Simulation summary

When Ca2Al2O5 (space group Ima2) is calculated with r2SCAN meta-GGA, the low-frequency dielectric constant is 11.6.